Simulation summary

We ran GGA-PBEsol on W diffusion along the coincidence interface of Ru(0001) with bcc Ta(110) (near-coincidence match 6:5, rotated through 19.5°, Ta layer strained in plane by 0.2% and -1.8%) (remark: the same calculation in r2SCAN missed its lab check; an idealized interface; metastable, as the host can rebuild around the defect) and found that its energy of the pair of substitutional W and a vacancy on Ru sites above the most stable state of W there is 1.94 eV.

When WO2Cl2 on Si-terminated tetragonal WSi2(112) with 7.2 preadsorbed H atoms per nm² (surface cell area 1.24 nm²) is calculated with rev-vdW-DF2 (remark: this method missed its lab check on clean surfaces; the layer rearranges into a higher form than its reference, and a lower one may exist), the adsorption energy (negative if bound) is -2.70 eV.

When the wet chemical oxidation of the Ge-Si bond in SiGe (cluster model Ge(GeH3)(SiH3)(OH)-SiH3) by HO2⁻ in water (1 M etchant, 3 extra explicit solvent waters, competing path to the lowest found, oxidation in multiple steps) is calculated with ωB97M-V/SMD//B3LYP-D4 (remark: this method missed its lab check; ωB97M-V's barriers for Ge and SiGe are far above those from measured etch rates), the Gibbs energy barrier at 25 °C (largest rise from the reactants or any minimum reached first) is 36.4 kJ/mol.

When an O atom (bonded to 3 Ga; 3.15 Å from the defect) at an O vacancy (charge 0; the missing O was bonded to 2 In and 2 Ga; nearest metals Ga at 1.6 Å, In at 2.0 Å, In at 2.2 Å, Ga at 2.2 Å and Zn at 3.5 Å) in a-In–Ga–Zn–O with cation ratio In:Ga:Zn = 2:3:1 is calculated with LAK on r²SCAN geometries (remark: such values missed their lab check; a learned potential made the glass), the quadrupole coupling C_Q of ¹⁷O is 4.99 MHz.

When the reactant complex of the gas-phase abstraction Ir(EtCp)(CO)2 + Cl → Ir(cyclo[C(CHCH3)CHCHCHCH])(CO)2 + HCl (calculated as a doublet) is calculated with PW6B95-D3(BJ)//ωB97X-D3(BJ) (remark: not checked against measurements), the enthalpy at 298 K relative to the separated reactants is -139.8 kJ/mol.

We ran RPBE//rev-vdW-DF2 on CH3C(CH)CH3* on tetragonal MoSi2(110) (Mo/Si termination) (remark: the same calculation in rev-vdW-DF2 missed its lab check) and found that its formation energy (against CH4(g) and H2(g)) is 4.16 eV.

We ran PBEsol on HSE06 geometries on Sb(N) in AlN (charge -1, spin 1/2, about Cs symmetry, nucleus: Al with 4 N at 1.86 to 1.90 Å, 4.92 Å from the atom with the most spin, mean of 2 alike) (remark: the sign means little, as η is near 1) and found that its quadrupole coupling eQVzz/h of ²⁷Al is -1.93 MHz.

When the aqueous In–As oxidation reaction between H2O2 and the In(OH)2(H2O)–AsH2 molecular cluster model of InAs (4 extra explicit H2O, [etchant] = 1 M, multistep oxidation pathway) is calculated with ωB97M-V/SMD//B3LYP-D4 (remark: this method missed its lab check; probably too high, as this functional overestimates saddles with a long O-O bond; includes the metal's uptake of water; the metal may hold too few waters), the Gibbs energy of the first transition state relative to the separated reactants (As-O forms, O-O breaks and 2 H transfers, 25 °C) is 102.8 kJ/mol.

When the band of the antisymmetric Si-Cl stretch of Cl bonded to Si (the lower in wavenumber of 2 such; one mode per cell) at the reacting site after the step O-H* + SiCl4 → O-SiCl3* + HCl on a-SiO2 surface at a coverage of 4.1 OH/nm² (cell area 1.5 nm²) is calculated with r²SCAN+rVV10 (remark: not checked against measurements; one small patch, and a learned potential made the glass; the product may have lower forms), the infrared intensity (per cell, field normal to the surface) is 60 km/mol.

When the aqueous cleavage of the Y-O bond of Y(OH)F(H2O)-OY(OH)2(H2O) (a cluster model of Y2O3) by water (3 further explicit waters, in pure water, hydrolysis) is calculated with PBE0-D3(BJ)/SMD//B3LYP-D4 (remark: this method missed its lab check; the change with temperature is unreliable; the metal has fewer neighbors than in many solids, so may react far more easily than its film; the metal may hold too few waters; ωB97M-V's barriers on metals are below measured ones; forms with a further bridge, which can be much lower, were left out), the log10 of the Eyring rate per bond in s⁻¹ (80 °C, in pure water) is 7.7 and the log10 of the Eyring rate per bond in s⁻¹ (160 °C, in pure water) is 8.4.

We ran r²SCAN on the C(O)-Si(Hf) complex in HfO2 (Pca2_1) (charge +1, at a 4-fold site of O, C1 symmetry, local vibrational mode: the highest of 4, an asymmetric O-C-Si stretch) and found that its share of the mode's kinetic energy (on the defect's C) is 0.64, its share of the mode's kinetic energy (on an O 1.44 Å from the defect's C) is 0.21 and its share of the mode's kinetic energy (on the defect's Si) is 0.11.

We ran r²SCAN on r²SCAN+rVV10 geometries on a C atom (in C12H33HfN4; bonded to 3 H and C; one of 4 alike) of reacted Hf(NEtMe)4 (turned into C12H33HfN4 (with H from the slab, on O)) on In2O3(111) (bixbyite, hydroxylated, bridging OH: 3.4 nm⁻²) (surface coverage 0.56 nm⁻²) (remark: other products may be lower) and found that its Bader charge of C (ground state) is -0.05 e, its Bader charge of C (with the core hole, counting its charge) is -1.12 e, its adsorbate's gain of Bader electrons with the core hole (which overstates the charge transfer) is 0.09 and its range of the initial-state C 1s shifts over the like atoms (highest less lowest) is 0.09 eV.